{"compound": "Rh6 cluster on Ru(0001)", "system": "unreacted on the surface", "method": "RPBE", "remark": "the same calculation in r2SCAN+rVV10 missed its lab check", "energy of the heaped or upright form less the flat-lying form [eV]": 1.38}
{"compound": "wurtzite zinc monoxide", "space_group": "P6_3mc, No. 186", "system": "missing Zn atom (V_Zn), charge 0, spin 1, about Cs symmetry, nucleus: O with 4 Zn at 1.96 to 1.98 Å, 3.02 Å from the atom with the most spin, mean of 2 alike", "method": "PBEsol on HSE06 geometries", "isotropic ¹⁷O hyperfine coupling a [MHz]": -0.39, "axial ¹⁷O hyperfine coupling b (A∥ = a + 2b) [MHz]": -2.87, "quadrupole coupling eQVzz/h of ¹⁷O [MHz]": -0.49, "net spin on the atom (in its Voronoi cell) [electrons]": 0.037}
{"compound": "amorphous indium gallium oxide with an atomic In:Ga ratio of 2:1", "system": "In atom (bonded to 6 O; 3.09 Å from the defect) at an O vacancy holding two H (charge +2; as one H on metal and a hydroxyl; the missing O was bonded to 4 In; nearest metals In at 2.1 Å, In at 2.2 Å, In at 2.3 Å, In at 2.6 Å and In at 3.6 Å)", "method": "LAK on r2SCAN geometries", "remark": "such values missed their lab check, which had only other elements; a learned potential made the glass", "quadrupole coupling C_Q of ¹¹⁵In [MHz]": -163}
{"compound": "gaseous WOBr4", "system": "10 Pa in 100 Pa of N2", "method": "unimolecular rate theory on ωB97M(2)//PBE0-D3(BJ)", "remark": "the same calculation in ωB97M-V missed its lab check on main-group rates", "log10 of an upper bound on the total one-step unimolecular decomposition rate in s⁻¹ (100 °C)": -11.6, "log10 of an upper bound on the total one-step unimolecular decomposition rate in s⁻¹ (200 °C)": -6.0, "log10 of an upper bound on the total one-step unimolecular decomposition rate in s⁻¹ (300 °C)": -2.6, "log10 of an upper bound on the total one-step unimolecular decomposition rate in s⁻¹ (400 °C)": -0.4, "temperature at which an upper bound on the total one-step unimolecular decomposition rate reaches 0.01 s⁻¹ [°C]": 325}
{"compound": "gaseous TeH(vinyl)", "method": "PBE0-D3(BJ)", "Te-H distance (centre to ligand) [Å]": 1.658, "Te-C distance (centre to ligand) [Å]": 2.094, "intrinsic atomic orbital charge on the central Te [e]": 0.20, "Bader charge on the central Te [e]": 0.49}
{"compound": "gaseous GaMe3(AsH3)", "system": "name: (arsine)trimethylgallium", "method": "binary-encounter-Bethe (BEB) theory on Hartree-Fock orbitals with an ωB97M-V threshold", "remark": "not checked against measurements", "total electron-impact ionization cross section at 10 eV [Å²]": 0.291, "total electron-impact ionization cross section at 12 eV [Å²]": 1.10, "total electron-impact ionization cross section at 15 eV [Å²]": 2.73, "total electron-impact ionization cross section at 20 eV [Å²]": 7.08, "total electron-impact ionization cross section at 30 eV [Å²]": 12.6, "total electron-impact ionization cross section at 50 eV [Å²]": 16.9}
{"compound": "amorphous mixed oxide of indium, gallium and zinc in the atomic proportions 3:2:1", "system": "O atom (bonded to 1 In and 2 Ga; 2.54 Å from the defect) at an O vacancy (charge 0; the missing O was bonded to 2 In and 2 Ga; nearest metals In at 1.9 Å, Ga at 2.2 Å, In at 2.3 Å, Ga at 2.4 Å and In at 2.9 Å)", "method": "r2SCAN", "remark": "such values missed their lab check; a learned potential made the glass", "quadrupole coupling C_Q of ¹⁷O [MHz]": 3.79, "field-gradient asymmetry η": 0.56}
{"compound": "a 5-layer stack of BN in Ab Bc Ca Ac Cb stacking", "system": "sites lettered from the bottom, anions in capitals", "method": "HSE06 on r2SCAN+rVV10 geometries", "remark": "not checked against measurements", "valence band maximum relative to the vacuum above (at K) [eV]": -6.277, "share of the valence band maximum on layer 1 from the bottom [%]": 100, "share of the valence band maximum on layer 2 from the bottom [%]": 0.00, "share of the valence band maximum on layer 3 from the bottom [%]": 0.00, "share of the valence band maximum on layer 4 from the bottom [%]": 0.00, "share of the valence band maximum on layer 5 from the bottom [%]": 0.00}
{"compound": "the aqueous cleavage of the Y-O bond of Y(OH)2(H2O)-OSi(OH)3 (a cluster model of a silicate of Y) by HF2⁻", "system": "3 further explicit waters, etchant at 1 mol/L, a path on which the metal first binds the new group", "method": "PBE0-D3(BJ)/SMD//B3LYP-D4", "remark": "this method missed its lab check; includes the metal's uptake of water; the metal may hold too few waters; forms with a further bridge, which can be much lower, were left out", "Gibbs energy of the reactant complex relative to the separated reactants (25 °C) [kJ/mol]": -59.4, "Gibbs energy of the first transition state relative to the separated reactants (Y-F forms, 25 °C) [kJ/mol]": -49.9, "Gibbs energy of the first intermediate relative to the separated reactants (with the bond whole and a new group other than water on the metal, 25 °C) [kJ/mol]": -84.3, "Gibbs energy of the second transition state relative to the separated reactants (Y-F forms, 25 °C) [kJ/mol]": -64.3, "Gibbs energy of the second intermediate relative to the separated reactants (with the bond whole and a new group other than water on the metal, 25 °C) [kJ/mol]": -99.4, "Gibbs energy of the third transition state relative to the separated reactants (2 H transfers, 25 °C) [kJ/mol]": -86.4}
{"compound": "(31-40) 180° domain wall in wurtzite MgSe", "system": "stepped IDB* (a kink each 3½ cells), propagating through movement of those kinks, under +3% c-plane biaxial strain", "method": "r2SCAN+rVV10", "mean bond length of Mg (inside a domain) [Å]": 2.597, "mean bond length of Mg (at the wall) [Å]": 2.599, "mean bond length of Mg (at the moving wall's transition state) [Å]": 2.610}
{"compound": "crystalline Si3Ge (P-4m2) with 7.5×10²⁰ cm⁻³ of Sn impurities at 2.08% Si-site occupancy", "system": "ordered alloy, periodic array of neutral dopants, site beside 2 Si and 2 Ge, at the undoped r2SCAN lattice, site symmetry mm2, no spin-orbit coupling", "method": "r2SCAN", "remark": "not checked against measurements; another form is close in energy, and other methods may prefer it", "shift of the valence band edge on doping (aligned at the host's cores) [eV]": 0.027, "spectral weight kept by the valence band edge [%]": 98, "share of the valence band edge on Sn [%]": 3.3, "shift of the conduction band edge on doping (aligned at the host's cores) [eV]": 0.003, "spectral weight kept by the conduction band edge [%]": 98, "share of the conduction band edge on Sn [%]": 1.7}
{"compound": "interstitial H near the interface of HfO2 on Si(001)", "system": "2.2 Å into the amorphous HfO2 from interface 1, the upper (001) face of Si against HfO2, bonded to 1 O at charge +1, bonded to 1 Hf + 1 Si at charge -1, Fermi level at the VBM of Si, against H2 molecules", "method": "HISS", "remark": "one site in one model; its depth differs with its charge; not checked against measurements", "formation energy (charge -1) [eV]": 1.97}